Computed values

[rev-vdW-DF2] AgRhMg6(100) surface [I4/mmm], 4.6 Å thick film: theoretical E_gap = 0.00 eV
[PBEsol] K5H3F2(100) surface [C2/m], 11.1 Å thick film: theoretical E_gap = 1.85 eV
[HSE06] Ru3V(111) surface [Pm-3m], 8.7 Å thick film: theoretical E_gap = 0.00 eV
[HSE06] AlY3 [Pm-3m]: theoretical E_gap = 0.00 eV
[r2SCAN] Ba2SiS4 [P21/m]: theoretical E_gap = 3.58 eV
[PBEsol+DMFT] RuMn4Ti5 [P4/mmm]: theoretical E_gap = 0.00 eV
[r2SCAN] Mg3Ga, (111) film, about 12 Å thick: theoretical E_gap = 0.00 eV
[r2SCAN] Lu2KCsP2O [I4mm]: theoretical E_gap = 0.47 eV